| Crystal | Symmetry | Case | Method | Remark | Result |
|---|---|---|---|---|---|
| silanol-terminated SiO2 (α-cristobalite, (101) face) with 4.9 single ≡Si–OH sites per nm² | - | Mo atom (in C4H13MoN2; bonded to H and 2 N, and to O of the surface) of the adsorbed product of the step O-Mo(NMe2)3* → O-MoH(NMe2)2* + MeN=CH2 (earlier: Mo(NMe2)4 binds at O-H and loses NMe2 as HNMe2), surface concentration Γ = 0.61 nm⁻² | HSE06 ΔSCF on r2SCAN+rVV10 geometries | not checked against measurements; not fully relaxed in its magnetic state; the product may have lower forms; less sure for a transition metal in a compound | core-level Mo 3d5/2 binding-energy shift (relative to Mo bonded to 4 N in gaseous Mo(NMe2)4) 1.43 eV |
| La2InSi2 | Pbam | r2SCAN structure, axes c < a < b | HSE06 | - | areal ballistic conductance for transport normal to the (111) plane 0.289 ×10¹⁵ S/m² |
| the gas-phase dissociation ZnCl(NEt2) → ZnCl + NEt2 | - | - | PBE0-D3(BJ)//ωB97X-D3(BJ) | not checked against measurements | D_0 2.81 eV |
| nitrogen-doped t-Hf0.5Zr0.5O2 (P42/nmc), anion-site dopant fraction 9.38%, compensating oxygen-vacancy fraction 4.69% of O sites | - | fully relaxed Hf16Zr16O55N6 supercell, one special quasi-random structure | GGA-PBEsol | the same calculation in r2SCAN+rVV10 missed its lab check; a more distorted form of the stress-free polar phase is lower | relative energy (polar Pca2_1 phase = 0) -45.8 meV per formula unit |
| monoclinic As2Se3 | P21/c | F on Se's site, on the 4e site with 2 As neighbours at a mean 2.41 Å | HSE06 | this method missed its lab check | maximum stable charge state, q_max 1 e; q_min (lowest stable charge state) -1 e |
| aqueous reaction Hf(OH)3-OSi(OH)3 + F⁻ (Hf–O cleavage, Hf silicate cluster model) | - | 3 additional explicit water molecules, 1 M etchant, pathway in which the metal first binds the incoming group | ωB97M-V/C-PCM//B3LYP-D4 | this method missed its lab check; includes the metal's uptake of water; the metal may hold too few waters; forms with a further bridge, which can be much lower, were left out | ΔG of the product complex vs. separated reactants (25 °C) -83.2 kJ mol⁻¹ |
| C adlayer on the mixed Al/Ni-terminated NiAl(110) surface | - | surface cell area 0.94 nm² | RPBE//rev-vdW-DF2 | not checked against measurements; the surface itself rearranges | ΔEf per adsorbate at 6.4 nm^-2 vs. CH4(g) and H2(g), mean 3.09 eV; ΔEf per adsorbate at 8.5 nm^-2 vs. CH4(g) and H2(g), mean 3.17 eV |
| gas-phase reaction IrCp(C2H4)2 → IrCp(C2H4) + C2H4 | - | - | a collision-limit estimate on CCSD(T)//PBE0-D3(BJ) | not checked against measurements | log10 of the upper limit to the high-pressure-limit rate constant (s⁻¹) at 200 °C -3.7; log10 of the upper limit to the high-pressure-limit rate constant (s⁻¹) at 300 °C 0.2; log10 of the upper limit to the high-pressure-limit rate constant (s⁻¹) at 400 °C 2.9 |
| the gas-phase dissociative electron attachment e⁻ + HfOF2 → HfOF⁻ + F | - | - | ωB97M-V//ωB97X-D3(BJ) | not checked against measurements | thermochemical threshold Eth(0 K) 4.47 eV |
| amorphous In-Ga-Zn oxide (In:Ga:Zn = 2:2:1) | - | Ga atom (bonded to 4 O; 3.67 Å from the defect) at interstitial H (charge -1; as H on metal; nearest metals Zn at 1.8 Å, In at 1.8 Å, Ga at 2.5 Å, Ga at 3.1 Å and In at 3.2 Å) | r²SCAN | such values missed their lab check; a learned potential made the glass; usually not the lowest form at this charge | nuclear quadrupole coupling constant C_Q of ⁷¹Ga 13.6 MHz; EFG asymmetry parameter η 0.86 |
| attack of HCl(aq) that breaks the Si–N bond of Si(NH2)2F-NHSiH3 (a cluster representing silicon nitride) | - | associative reaction path, 1 M etchant as a preformed complex, 3 added explicit waters | B3LYP-D4/C-PCM | this method missed its lab check; probably overstates the barrier, as another protonated group would leave first; ωB97M-V's Si-N barriers are far below those from measured etch rates | Gibbs free energy increase at 25 °C between the two points that define the ωB97M-V barrier 109.2 kJ mol⁻¹ |
| electron ionization of gaseous Pt(CO)3(NH3) with neutral loss of Pt(CO)3 to leave NH3⁺ and 2 free electrons | - | - | B2GP-PLYP-D3(BJ)//ωB97X-D3(BJ) | not checked against measurements | thermochemical threshold Eth(0 K) 10.33 eV |